Relaxed structures from a DFT study of SiH2I2 adsorbed on Si-terminated TaSi2(10-12) precovered with 7.9 CH3O per nm²

They can include metastable forms and reference structures, such as a clean host or a free molecule. Learned potentials proposed many of the starting structures, and made any amorphous part.

A slab (C12H38I2O12Si61Ta27), relaxed in rev-vdW-DF2 with the first 45 atoms held:
152
Lattice="14.3049 0 0 -4.6427 10.6756 0 0 0 30" pbc="T T F"
Si 10.787 1.638 6
Si 6.519 2.264 6.038
Si -0.298 5.197 6
Si 9.74 5.822 6.038
Si 2.923 8.755 6
Si -1.344 9.381 6.038
Si 13.721 0.529 6.488
Si 2.636 4.087 6.488
Si 5.857 7.646 6.488
Ta 8.317 0.564 6.88
Si 4.068 1.101 6.86
Ta 11.538 4.123 6.88
Si 7.289 4.66 6.86
Ta 0.454 7.681 6.88
Si 10.509 8.218 6.86
Ta 0.257 3.004 7.31
Ta 3.478 6.563 7.31
Ta 6.698 10.121 7.31
Ta 1.67 0.107 7.74
Ta 4.891 3.665 7.74
Ta 8.112 7.224 7.74
Si 9.069 3.049 7.759
Si -2.015 6.607 7.759
Si 1.205 10.166 7.759
Si 12.182 1.921 8.132
Si 1.098 5.48 8.132
Si 4.319 9.038 8.132
Si 6.761 2.045 8.581
Si 2.493 2.671 8.62
Si 9.981 5.604 8.581
Si 5.714 6.229 8.62
Si -1.103 9.162 8.581
Si 8.935 9.788 8.62
Si 9.695 0.936 9.069
Si -1.389 4.494 9.069
Si 1.831 8.053 9.069
Si 0.042 1.508 9.442
Si 3.263 5.067 9.442
Si 6.483 8.625 9.442
Ta 4.291 0.971 9.461
Ta 7.512 4.53 9.461
Ta 10.733 8.088 9.461
Ta 10.536 3.411 9.891
Ta -0.548 6.97 9.891
Ta 2.672 10.528 9.891
Si 5.037 3.434 10.305
Ta 0.861 4.055 10.313
Ta 4.06 7.636 10.295
Si -2.825 10.559 10.329
Ta 11.958 0.55 10.368
Si 8.291 7.044 10.355
Si 8.123 2.331 10.668
Si 11.385 5.854 10.724
Si 0.32 9.439 10.777
Si 2.72 2.435 11.203
Si 12.791 3.099 11.178
Si 5.92 6.046 11.225
Si 1.679 6.658 11.17
Si 9.209 9.577 11.171
Si 4.942 10.188 11.159
Si 5.666 1.396 11.651
Si -2.118 8.454 11.657
Si 8.876 4.956 11.764
Ta 0.295 1.352 12.008
Si 10.219 1.854 12.011
Ta 3.514 4.969 11.963
Si -0.771 5.52 12.127
Ta 6.702 8.515 12.056
Si 2.488 9.018 12.127
Ta 3.384 0.257 12.425
Ta 6.499 3.846 12.391
Ta 9.835 7.391 12.514
Ta 7.869 0.818 12.777
Si 1.212 4.214 12.837
Ta 11.118 4.305 12.912
Si 4.267 7.427 12.891
Ta 0.104 8.03 13.001
Si 12.27 1.775 13.149
Si 4.161 2.716 13.189
Si -3.561 9.813 13.275
Si 8.726 3.088 13.438
Si 7.375 6.423 13.353
Si 8.254 9.954 13.641
O 0.774 2.782 13.701
Si -2.305 6.754 13.691
Si 2.056 6.369 13.771
Si 5.006 9.821 13.751
O 6.457 5.221 14.247
O 8.785 6.617 14.38
Si 4.937 0.102 14.509
O 6.582 0.754 14.614
O 9.747 3.801 14.656
O 11.922 5.309 14.747
O -1.267 7.616 14.739
O 0.772 9.156 14.824
H 1.754 1.643 15.115
C 1.039 2.477 15.076
H -0.328 5.224 15.208
H 3.856 4.65 15.346
O 8.098 9.868 15.324
O 2.163 5.865 15.404
O 5.017 9.609 15.433
H 0.092 2.179 15.546
H 5.711 7.647 15.541
H 10.424 2.045 15.595
H 1.446 3.365 15.58
H -1.31 3.783 15.633
C 6.617 4.82 15.609
C -1.3 4.881 15.592
H 2.703 8.949 15.587
H 7.335 2.235 15.847
C 10.122 3.076 15.844
H 5.948 3.966 15.786
H 7.657 4.521 15.811
C 9.062 6.891 15.754
H 9.752 7.744 15.803
C 7.179 1.146 15.866
H 3.821 2.419 15.873
C 1.659 8.804 15.904
H -1.907 9.205 15.927
H 8.145 0.634 15.973
C 3.309 5.321 16.032
C -1.595 8.155 16.028
H -4.268 10.312 15.974
O 4.378 0.415 16.078
H 9.532 6.004 16.209
H 1.495 7.754 16.163
C 5.505 8.518 16.19
H 10.952 3.61 16.319
H 6.338 5.649 16.279
H 8.14 7.155 16.292
C 8.983 10.335 16.317
H 3.994 6.123 16.357
H 9.266 3.051 16.536
H -2.409 7.557 16.464
H 13.372 0.693 16.611
C 3.983 1.644 16.644
H -1.451 5.296 16.604
H 6.521 0.883 16.703
H -0.712 8.097 16.677
H 6.438 8.801 16.702
H 1.433 9.446 16.767
H 2.991 4.751 16.922
H 4.744 8.233 16.939
H 3.043 1.504 17.207
H 8.888 9.696 17.212
H 4.753 2.015 17.348
I 10.724 0.838 18.741
H 11.249 4.03 18.916
I -0.038 2.863 18.954
Si 11.88 2.841 19.549
H 11.781 2.895 21.03

A slab (C12H38I2O12Si61Ta27), relaxed in rev-vdW-DF2 with the first 45 atoms held:
152
Lattice="14.3049 0 0 -4.6427 10.6756 0 0 0 30" pbc="T T F"
Si 10.787 1.638 6
Si 6.519 2.264 6.038
Si -0.298 5.197 6
Si 9.74 5.822 6.038
Si 2.923 8.755 6
Si -1.344 9.381 6.038
Si 13.721 0.529 6.488
Si 2.636 4.087 6.488
Si 5.857 7.646 6.488
Ta 8.317 0.564 6.88
Si 4.068 1.101 6.86
Ta 11.538 4.123 6.88
Si 7.289 4.66 6.86
Ta 0.454 7.681 6.88
Si 10.509 8.218 6.86
Ta 0.257 3.004 7.31
Ta 3.478 6.563 7.31
Ta 6.698 10.121 7.31
Ta 1.67 0.107 7.74
Ta 4.891 3.665 7.74
Ta 8.112 7.224 7.74
Si 9.069 3.049 7.759
Si -2.015 6.607 7.759
Si 1.205 10.166 7.759
Si 12.182 1.921 8.132
Si 1.098 5.48 8.132
Si 4.319 9.038 8.132
Si 6.761 2.045 8.581
Si 2.493 2.671 8.62
Si 9.981 5.604 8.581
Si 5.714 6.229 8.62
Si -1.103 9.162 8.581
Si 8.935 9.788 8.62
Si 9.695 0.936 9.069
Si -1.389 4.494 9.069
Si 1.831 8.053 9.069
Si 0.042 1.508 9.442
Si 3.263 5.067 9.442
Si 6.483 8.625 9.442
Ta 4.291 0.971 9.461
Ta 7.512 4.53 9.461
Ta 10.733 8.088 9.461
Ta 10.536 3.411 9.891
Ta -0.548 6.97 9.891
Ta 2.672 10.528 9.891
Si 5.037 3.434 10.305
Ta 0.861 4.055 10.314
Ta 4.06 7.636 10.295
Si -2.825 10.559 10.329
Ta 11.958 0.55 10.368
Si 8.292 7.044 10.356
Si 8.123 2.331 10.669
Si 11.385 5.854 10.724
Si 0.32 9.439 10.777
Si 2.72 2.434 11.203
Si 12.79 3.099 11.178
Si 5.92 6.046 11.225
Si 1.679 6.657 11.17
Si 9.209 9.577 11.171
Si 4.942 10.188 11.159
Si 5.666 1.396 11.65
Si -2.118 8.454 11.657
Si 8.876 4.956 11.764
Ta 0.295 1.352 12.008
Si 10.219 1.854 12.011
Ta 3.514 4.969 11.963
Si -0.772 5.52 12.127
Ta 6.702 8.515 12.057
Si 2.488 9.017 12.127
Ta 3.385 0.257 12.425
Ta 6.499 3.846 12.391
Ta 9.835 7.391 12.515
Ta 7.869 0.817 12.777
Si 1.212 4.213 12.837
Ta 11.118 4.305 12.912
Si 4.267 7.427 12.892
Ta 0.104 8.029 13.001
Si 12.27 1.774 13.15
Si 4.161 2.715 13.189
Si -3.561 9.813 13.275
Si 8.726 3.087 13.438
Si 7.376 6.422 13.353
Si 8.256 9.953 13.641
O 0.774 2.782 13.701
Si -2.305 6.753 13.691
Si 2.056 6.369 13.769
Si 5.008 9.823 13.751
O 6.457 5.22 14.247
O 8.785 6.616 14.381
Si 4.937 0.101 14.509
O 6.582 0.755 14.615
O 9.748 3.8 14.657
O 11.922 5.309 14.747
O -1.267 7.616 14.739
O 0.774 9.155 14.823
H 1.752 1.642 15.116
C 1.039 2.478 15.077
H -0.327 5.224 15.206
O 8.099 9.866 15.323
H 3.824 4.599 15.355
O 2.167 5.864 15.402
O 5.023 9.619 15.434
H 0.091 2.182 15.547
H 5.825 7.698 15.544
H 10.416 2.041 15.596
H 1.448 3.365 15.58
H -1.309 3.783 15.634
C 6.617 4.821 15.609
C -1.299 4.881 15.592
H 2.707 8.95 15.583
H 7.335 2.237 15.844
C 10.122 3.074 15.844
H 5.943 3.971 15.788
H 7.655 4.516 15.811
C 9.062 6.891 15.755
H 9.758 7.739 15.803
C 7.178 1.149 15.866
H 3.812 2.413 15.878
C 1.663 8.805 15.902
H -1.91 9.203 15.928
H 8.142 0.635 15.976
C 3.323 5.328 16.018
C -1.594 8.154 16.029
H -4.268 10.311 15.976
O 4.378 0.411 16.079
H 9.527 6.001 16.212
H 1.501 7.755 16.162
C 5.524 8.538 16.197
H 10.956 3.603 16.317
H 6.343 5.652 16.278
H 4.044 6.127 16.26
H 8.142 7.163 16.292
C 8.983 10.333 16.317
H 9.268 3.055 16.54
H -2.405 7.553 16.467
H 13.371 0.69 16.613
C 3.977 1.637 16.648
H -1.448 5.297 16.603
H 6.517 0.889 16.703
H -0.709 8.1 16.675
H 6.403 8.862 16.776
H 1.439 9.447 16.765
H 4.735 8.19 16.888
H 3.026 4.825 16.955
H 3.037 1.491 17.209
H 8.887 9.693 17.212
H 4.744 2.01 17.354
I 10.751 0.886 18.777
I 0.014 2.871 18.947
H 11.315 4.074 18.896
Si 11.934 2.889 19.548
H 11.838 2.967 21.027

A slab (C12H38I2O12Si61Ta27), relaxed in rev-vdW-DF2 with the first 45 atoms held:
152
Lattice="14.3049 0 0 -4.6427 10.6756 0 0 0 30" pbc="T T F"
Si 10.787 1.638 6
Si 6.519 2.264 6.038
Si -0.298 5.197 6
Si 9.74 5.822 6.038
Si 2.923 8.755 6
Si -1.344 9.381 6.038
Si 13.721 0.529 6.488
Si 2.636 4.087 6.488
Si 5.857 7.646 6.488
Ta 8.317 0.564 6.88
Si 4.068 1.101 6.86
Ta 11.538 4.123 6.88
Si 7.289 4.66 6.86
Ta 0.454 7.681 6.88
Si 10.509 8.218 6.86
Ta 0.257 3.004 7.31
Ta 3.478 6.563 7.31
Ta 6.698 10.121 7.31
Ta 1.67 0.107 7.74
Ta 4.891 3.665 7.74
Ta 8.112 7.224 7.74
Si 9.069 3.049 7.759
Si -2.015 6.607 7.759
Si 1.205 10.166 7.759
Si 12.182 1.921 8.132
Si 1.098 5.48 8.132
Si 4.319 9.038 8.132
Si 6.761 2.045 8.581
Si 2.493 2.671 8.62
Si 9.981 5.604 8.581
Si 5.714 6.229 8.62
Si -1.103 9.162 8.581
Si 8.935 9.788 8.62
Si 9.695 0.936 9.069
Si -1.389 4.494 9.069
Si 1.831 8.053 9.069
Si 0.042 1.508 9.442
Si 3.263 5.067 9.442
Si 6.483 8.625 9.442
Ta 4.291 0.971 9.461
Ta 7.512 4.53 9.461
Ta 10.733 8.088 9.461
Ta 10.536 3.411 9.891
Ta -0.548 6.97 9.891
Ta 2.672 10.528 9.891
Ta 0.85 4.024 10.249
Ta 11.951 0.506 10.292
Si 5.057 3.467 10.321
Si 8.292 7.01 10.309
Ta 4.101 7.657 10.289
Si -2.815 10.557 10.321
Si 8.165 2.326 10.687
Si 11.396 5.878 10.712
Si 0.318 9.43 10.672
Si 2.726 2.463 11.157
Si 12.738 3.072 11.246
Si 1.707 6.655 11.211
Si 4.938 10.248 11.157
Si 5.898 6.018 11.29
Si 9.112 9.622 11.267
Si 5.663 1.368 11.714
Si -2.158 8.493 11.742
Si 8.834 4.918 11.791
Ta 0.332 1.438 11.946
Ta 6.73 8.553 12.024
Ta 3.478 5.011 12.061
Si -0.794 5.434 12.132
Si 2.524 9.012 12.078
Si 10.324 1.925 12.176
Ta 9.809 7.374 12.341
Ta 3.335 0.25 12.361
Ta 6.506 3.753 12.428
Ta 7.909 0.867 12.792
Si 1.165 4.292 12.811
Ta 11.09 4.448 12.838
Ta 0.108 7.953 12.801
Si 4.342 7.425 12.875
Si 12.322 0.915 12.969
Si 4.132 2.818 13.122
Si 7.411 6.398 13.242
Si -3.588 9.89 13.274
Si 0.966 10.262 13.426
O 0.727 2.811 13.61
Si 8.789 3.2 13.641
Si 4.763 9.621 13.604
Si -1.583 6.53 14.123
O 10.912 6.46 14.129
O 3.385 1.67 14.174
Si 7.345 9.659 14.254
Si 2.786 5.835 14.518
O 1.441 7.015 14.478
O 6.49 0.463 14.629
O 7.457 6.115 14.886
O -3.215 10.056 14.939
H -0.486 1.884 14.967
C 0.297 2.648 14.97
O 5.799 9.68 15.203
H -0.087 3.602 15.35
I 5.921 3.638 15.409
H 9.447 5.798 15.431
C 10.183 6.594 15.392
H 9.682 7.57 15.385
O 2.148 4.642 15.537
O 3.875 6.647 15.539
H -1.977 8.47 15.455
O 8.431 9.456 15.501
C 3.385 1.461 15.588
H 1.137 2.306 15.576
O -1.149 5.83 15.577
I 11.372 3.267 15.665
C 1.251 7.676 15.737
H 0.328 8.27 15.684
H 2.433 0.994 15.844
H 6.296 7.564 15.811
H 9.354 0.61 15.914
H 4.212 0.796 15.866
H 2.104 8.332 15.936
C -2.633 9.233 15.917
C 6.672 0.15 16.01
Si 8.658 3.418 15.976
C 7.06 6.815 16.042
H 3.504 2.418 16.102
H 2.854 10.112 16.13
H 10.877 6.514 16.23
C 5.387 10.515 16.307
H 12.851 0.647 16.444
H 1.111 10.384 16.425
H 1.152 6.942 16.547
H 7.924 7.315 16.511
H -3.392 8.741 16.543
H 6.902 1.077 16.551
H -1.996 9.845 16.581
C 8.603 10.31 16.628
H 10.894 0.325 16.763
H 6.647 6.083 16.753
H 9.675 10.407 16.843
H 8.538 2.251 16.911
C 2.179 4.417 16.932
H 8.672 4.609 16.886
C 4.026 6.806 16.936
C -1.234 6.094 16.961
H 4.871 9.885 17.046
H 4.644 7.7 17.116
H 1.527 3.559 17.163
H -1.288 7.174 17.186
H 3.199 4.178 17.28
H -2.112 5.587 17.397
H 4.546 5.942 17.381
H 1.811 5.275 17.516
H -0.343 5.679 17.455
H 3.072 6.952 17.465
H 8.095 9.877 17.508

A slab (C12H38I2O12Si61Ta27), relaxed in rev-vdW-DF2 with the first 45 atoms held:
152
Lattice="14.3049 0 0 -4.6427 10.6756 0 0 0 30" pbc="T T F"
Si 10.787 1.638 6
Si 6.519 2.264 6.038
Si -0.298 5.197 6
Si 9.74 5.822 6.038
Si 2.923 8.755 6
Si -1.344 9.381 6.038
Si 13.721 0.529 6.488
Si 2.636 4.087 6.488
Si 5.857 7.646 6.488
Ta 8.317 0.564 6.88
Si 4.068 1.101 6.86
Ta 11.538 4.123 6.88
Si 7.289 4.66 6.86
Ta 0.454 7.681 6.88
Si 10.509 8.218 6.86
Ta 0.257 3.004 7.31
Ta 3.478 6.563 7.31
Ta 6.698 10.121 7.31
Ta 1.67 0.107 7.74
Ta 4.891 3.665 7.74
Ta 8.112 7.224 7.74
Si 9.069 3.049 7.759
Si -2.015 6.607 7.759
Si 1.205 10.166 7.759
Si 12.182 1.921 8.132
Si 1.098 5.48 8.132
Si 4.319 9.038 8.132
Si 6.761 2.045 8.581
Si 2.493 2.671 8.62
Si 9.981 5.604 8.581
Si 5.714 6.229 8.62
Si -1.103 9.162 8.581
Si 8.935 9.788 8.62
Si 9.695 0.936 9.069
Si -1.389 4.494 9.069
Si 1.831 8.053 9.069
Si 0.042 1.508 9.442
Si 3.263 5.067 9.442
Si 6.483 8.625 9.442
Ta 4.291 0.971 9.461
Ta 7.512 4.53 9.461
Ta 10.733 8.088 9.461
Ta 10.536 3.411 9.891
Ta -0.548 6.97 9.891
Ta 2.672 10.528 9.891
Si 5.048 3.447 10.294
Ta 0.863 4.064 10.297
Si 8.297 7.054 10.333
Ta 4.052 7.631 10.293
Si -2.839 10.576 10.343
Ta 11.958 0.55 10.382
Si 8.139 2.322 10.672
Si 11.389 5.848 10.704
Si 0.303 9.437 10.763
Si 2.751 2.471 11.197
Si 12.783 3.106 11.16
Si 5.925 6.035 11.218
Si 1.68 6.659 11.162
Si 4.921 10.187 11.182
Si 9.082 9.636 11.489
Si 5.66 1.413 11.63
Si -2.151 8.491 11.712
Si 8.863 4.95 11.764
Ta 0.334 1.458 11.977
Si 10.249 1.861 12.033
Ta 3.525 4.982 11.963
Ta 6.665 8.47 12.027
Si -0.772 5.533 12.094
Si 2.441 9.035 12.082
Ta 3.401 0.285 12.392
Ta 6.504 3.843 12.382
Ta 9.827 7.326 12.444
Ta 7.806 0.827 12.815
Si 1.217 4.265 12.811
Ta 11.122 4.292 12.873
Si 4.239 7.375 12.922
Ta 0.101 8.033 12.991
Si 12.313 1.527 13.175
Si 4.176 2.737 13.197
Si -3.542 9.955 13.334
Si 8.729 3.092 13.422
Si 7.411 6.453 13.354
Si 4.753 9.64 13.583
O 0.755 2.873 13.699
Si -2.304 6.721 13.669
Si 2.035 6.386 13.773
Si 7.157 10.07 13.996
O 6.576 5.213 14.243
O 8.75 6.893 14.403
Si 4.873 0.1 14.513
O 6.524 0.779 14.614
O 9.733 3.796 14.658
O 11.951 5.262 14.715
O -1.304 7.636 14.704
O 0.757 9.166 14.838
O -3.925 9.465 14.911
H 1.955 1.869 15.036
C 1.126 2.589 15.052
H -0.306 5.19 15.197
H -1.241 3.672 15.414
H 3.879 4.705 15.371
O 2.175 5.896 15.411
C -1.269 4.764 15.518
H 0.256 2.145 15.555
H 10.513 2.069 15.572
H 1.432 3.517 15.557
C 6.614 4.888 15.632
H 2.715 9.098 15.569
O 7.316 9.947 15.668
C 7.127 1.195 15.85
H 7.217 2.291 15.846
C 10.129 3.067 15.838
H 5.879 4.092 15.811
C 9.208 6.752 15.753
H 8.129 0.746 15.922
H 3.998 2.478 15.935
H 7.614 4.539 15.929
H 9.679 5.77 15.895
H 9.934 7.554 15.923
H 6.368 8.094 15.934
C 1.687 8.862 15.893
C 3.397 5.481 15.993
O 4.327 0.415 16.092
H 4.098 6.333 16.086
C -1.364 7.844 16.123
H 1.622 7.795 16.125
C -3.862 10.171 16.14
H 1.738 0.03 16.248
H -0.066 0.192 16.235
H 6.343 5.772 16.23
H 10.909 3.644 16.347
H -1.328 8.92 16.333
H 8.365 6.874 16.448
H 9.262 2.969 16.51
H -2.3 7.416 16.508
C 6.574 9.043 16.466
H -1.45 5.037 16.571
H -0.509 7.343 16.601
H 6.517 0.872 16.702
C 4.033 1.664 16.683
H 1.419 9.457 16.779
H 5.602 9.486 16.751
H 3.196 5.078 17
H -3.942 9.437 16.96
H 3.055 1.615 17.193
H 4.796 1.923 17.44
H 7.149 8.826 17.381
I 3.574 7.982 19.121
I 5.731 4.506 19.366
H 6.774 7.573 19.503
Si 5.571 6.875 20.026
H 5.51 6.93 21.509

A slab (C12H38I2O12Si61Ta27), relaxed in rev-vdW-DF2 with the first 45 atoms held:
152
Lattice="14.3049 0 0 -4.6427 10.6756 0 0 0 30" pbc="T T F"
Si 10.787 1.638 6
Si 6.519 2.264 6.038
Si -0.298 5.197 6
Si 9.74 5.822 6.038
Si 2.923 8.755 6
Si -1.344 9.381 6.038
Si 13.721 0.529 6.488
Si 2.636 4.087 6.488
Si 5.857 7.646 6.488
Ta 8.317 0.564 6.88
Si 4.068 1.101 6.86
Ta 11.538 4.123 6.88
Si 7.289 4.66 6.86
Ta 0.454 7.681 6.88
Si 10.509 8.218 6.86
Ta 0.257 3.004 7.31
Ta 3.478 6.563 7.31
Ta 6.698 10.121 7.31
Ta 1.67 0.107 7.74
Ta 4.891 3.665 7.74
Ta 8.112 7.224 7.74
Si 9.069 3.049 7.759
Si -2.015 6.607 7.759
Si 1.205 10.166 7.759
Si 12.182 1.921 8.132
Si 1.098 5.48 8.132
Si 4.319 9.038 8.132
Si 6.761 2.045 8.581
Si 2.493 2.671 8.62
Si 9.981 5.604 8.581
Si 5.714 6.229 8.62
Si -1.103 9.162 8.581
Si 8.935 9.788 8.62
Si 9.695 0.936 9.069
Si -1.389 4.494 9.069
Si 1.831 8.053 9.069
Si 0.042 1.508 9.442
Si 3.263 5.067 9.442
Si 6.483 8.625 9.442
Ta 4.291 0.971 9.461
Ta 7.512 4.53 9.461
Ta 10.733 8.088 9.461
Ta 10.536 3.411 9.891
Ta -0.548 6.97 9.891
Ta 2.672 10.528 9.891
Ta 11.952 0.522 10.324
Si 5.039 3.417 10.327
Ta 0.857 4.068 10.349
Si 8.261 7.024 10.283
Ta 4.075 7.654 10.265
Si -2.825 10.605 10.322
Si 8.178 2.337 10.698
Si 11.383 5.845 10.7
Si 0.323 9.431 10.707
Si 1.739 6.665 11.136
Si 4.905 10.192 11.133
Si 2.795 2.456 11.168
Si 5.905 6.014 11.169
Si 12.764 3.089 11.305
Si 9.104 9.64 11.436
Si 5.703 1.337 11.651
Si 8.899 4.901 11.65
Si -2.181 8.551 11.692
Ta 0.32 1.471 11.976
Ta 3.519 4.934 12.024
Ta 6.682 8.498 11.981
Si -0.652 5.47 12.084
Si 2.477 9.014 12.137
Si 10.271 1.935 12.18
Ta 6.558 3.83 12.334
Ta 9.759 7.316 12.331
Ta 3.413 0.235 12.375
Ta 7.914 0.872 12.83
Si 4.331 7.38 12.809
Ta 0.099 7.998 12.844
Si 11.721 0.148 12.987
Ta 11.1 4.471 13.009
Si 7.373 6.286 13.189
Si 1.749 3.173 13.309
Si -2.241 6.787 13.326
Si -3.565 10.029 13.293
Si 1.452 5.687 13.366
O 4.786 3.793 13.714
Si 4.904 9.626 13.728
Si 8.688 3.303 13.767
Si 3.716 2.187 14.089
H 9.877 7.521 14.188
Si 0.466 10.256 14.244
Si -0.766 1.935 14.268
O 12.314 3.175 14.546
Si 9.378 5.893 14.494
O 1.279 7.028 14.471
O 6.636 0.398 14.567
O 12.399 0.553 14.607
O 0.882 4.458 14.589
O -1.461 7.537 14.637
H 11.107 5.372 14.681
H 5.329 5.565 14.658
C 4.953 4.576 14.94
O -3.89 9.698 14.898
H 2.588 8.522 15.061
H 7.641 9.284 15.314
H 3.966 4.686 15.408
H 3.133 6.869 15.383
C 2.258 7.531 15.383
H 6.124 7.539 15.426
O 4.991 9.309 15.394
H 10.612 2.395 15.483
H 5.663 4.071 15.605
O 0.096 1.894 15.693
O 4.244 1.971 15.671
C 11.519 2.955 15.744
H -1.059 5.773 15.69
C 7.738 10.294 15.726
H 2.101 0.326 15.834
H 8.246 0.666 15.831
O 0.111 9.652 15.757
C 7.207 0.337 15.9
C 1.347 4.499 15.949
C -1.209 6.847 15.877
H -2.22 9.255 16.02
C -3.009 10.011 15.966
H 2.189 5.19 16.067
C 5.497 8.174 16.08
H 1.659 3.494 16.234
H 11.235 3.926 16.169
H 8.697 10.361 16.235
H -0.315 7.282 16.332
H 2.542 9.989 16.286
H 1.818 7.58 16.392
H 6.887 10.548 16.371
H 12.074 2.383 16.491
H -2.079 6.986 16.534
H 4.67 7.566 16.482
H 6.656 1.02 16.55
I 8.167 3.438 16.57
H 0.526 4.836 16.597
I 9.369 6.91 16.889
H 6.112 8.503 16.932
H -3.59 9.997 16.903
C 4.012 2.471 16.977
H 3.625 3.499 16.985
C -0.067 1.994 17.097
C 0.093 9.866 17.151
H 4.986 0.221 17.426
H -0.417 2.992 17.403
H 13.532 1.247 17.493
H 3.292 1.822 17.504
H 4.965 2.474 17.531
H -0.91 9.63 17.545
H 0.912 1.812 17.569
H 0.818 9.195 17.645

A slab (C12H38I2O12Si61Ta27), relaxed in rev-vdW-DF2 with the first 45 atoms held:
152
Lattice="14.3049 0 0 -4.6427 10.6756 0 0 0 30" pbc="T T F"
Si 10.787 1.638 6
Si 6.519 2.264 6.038
Si -0.298 5.197 6
Si 9.74 5.822 6.038
Si 2.923 8.755 6
Si -1.344 9.381 6.038
Si 13.721 0.529 6.488
Si 2.636 4.087 6.488
Si 5.857 7.646 6.488
Ta 8.317 0.564 6.88
Si 4.068 1.101 6.86
Ta 11.538 4.123 6.88
Si 7.289 4.66 6.86
Ta 0.454 7.681 6.88
Si 10.509 8.218 6.86
Ta 0.257 3.004 7.31
Ta 3.478 6.563 7.31
Ta 6.698 10.121 7.31
Ta 1.67 0.107 7.74
Ta 4.891 3.665 7.74
Ta 8.112 7.224 7.74
Si 9.069 3.049 7.759
Si -2.015 6.607 7.759
Si 1.205 10.166 7.759
Si 12.182 1.921 8.132
Si 1.098 5.48 8.132
Si 4.319 9.038 8.132
Si 6.761 2.045 8.581
Si 2.493 2.671 8.62
Si 9.982 5.604 8.581
Si 5.714 6.229 8.62
Si -1.103 9.162 8.581
Si 8.935 9.788 8.62
Si 9.695 0.936 9.069
Si -1.389 4.494 9.069
Si 1.831 8.053 9.069
Si 0.042 1.508 9.442
Si 3.263 5.067 9.442
Si 6.483 8.625 9.442
Ta 4.291 0.971 9.461
Ta 7.512 4.53 9.461
Ta 10.733 8.088 9.461
Ta 10.536 3.411 9.891
Ta -0.548 6.97 9.891
Ta 2.672 10.528 9.891
Si 5.035 3.44 10.314
Ta 0.854 4.051 10.295
Si 8.297 7.048 10.346
Ta 4.061 7.631 10.32
Si -2.829 10.555 10.341
Ta 11.946 0.556 10.358
Si 8.121 2.328 10.67
Si 11.382 5.872 10.736
Si 0.33 9.43 10.776
Si 9.182 9.572 11.117
Si 4.899 10.093 11.095
Si 2.703 2.446 11.204
Si 12.777 3.083 11.209
Si 5.931 6.045 11.2
Si 1.688 6.673 11.166
Si 5.689 1.41 11.652
Si -2.165 8.489 11.654
Si 8.879 4.976 11.767
Si 10.205 2.012 12.003
Ta 3.499 5.008 11.997
Ta 6.755 8.513 11.998
Ta 0.258 1.296 12.054
Si -0.761 5.514 12.115
Si 2.512 9.008 12.152
Ta 3.407 0.271 12.369
Ta 6.505 3.852 12.396
Ta 9.834 7.412 12.53
Ta 7.881 0.832 12.822
Si 1.175 4.177 12.806
Ta 11.155 4.397 12.937
Ta 0.066 8.002 12.936
Si 4.44 7.531 13.105
Si 4.151 2.72 13.182
Si 12.202 1.8 13.291
Si 7.351 6.433 13.35
Si 5.707 10.566 13.316
Si 8.703 3.145 13.497
Si 8.439 9.877 13.548
Si -3.376 9.8 13.582
O 0.741 2.759 13.685
Si -2.216 6.944 13.734
Si 1.977 6.322 13.775
O 6.422 5.214 14.209
O 8.747 6.598 14.382
Si 0.217 10.675 14.512
O 6.595 0.494 14.597
O 9.699 3.926 14.681
O -2.354 5.413 14.739
O 4.257 7.635 14.804
O 0.403 9.001 14.898
C 0.878 2.531 15.099
O 8.142 9.736 15.217
O -3.116 10.094 15.246
H 1.56 1.687 15.253
H -0.333 5.204 15.262
O 1.958 5.84 15.408
H 6.106 8.443 15.38
H -0.115 2.276 15.494
H 3.613 4.58 15.469
H 1.247 3.445 15.58
C 6.401 4.806 15.575
H 5.61 4.05 15.681
C -1.338 5.021 15.67
C 5.059 8.358 15.722
H 8.253 0.662 15.82
H 3.717 2.391 15.787
H 10.649 2.441 15.814
C 9.008 6.785 15.777
C 7.171 0.848 15.874
C 10.03 3.343 15.949
H -1.459 3.951 15.893
H 7.363 4.353 15.86
H 10.098 6.766 15.908
H 4.666 9.381 15.87
H -2.327 8.303 15.978
O 4.402 0.444 16.069
H 12.349 0.913 16.064
H 6.998 1.919 16.071
C 3.009 5.228 16.128
H 8.606 7.754 16.105
H 1.96 8.355 16.125
H 6.181 5.671 16.22
C 0.866 8.467 16.154
H 0.416 7.477 16.29
C -2.83 9.229 16.323
C 8.263 10.656 16.282
H 8.567 5.966 16.36
H 13.959 0.236 16.477
H 9.106 3.073 16.485
H 10.579 4.093 16.532
C 3.974 1.675 16.589
H -1.457 5.613 16.597
H 3.67 5.991 16.57
H 6.724 0.25 16.679
H 5.032 7.833 16.694
H 2.577 4.616 16.941
H -3.753 8.948 16.861
H 0.556 9.147 16.959
H -2.146 9.747 17.015
H 3.078 1.517 17.216
H 4.764 2.126 17.22
H 7.828 10.198 17.186
H 11.722 4.518 18.775
I 0.104 2.704 18.865
I 10.522 1.552 19.303
Si 12.161 3.359 19.596
H 12.218 3.698 21.04
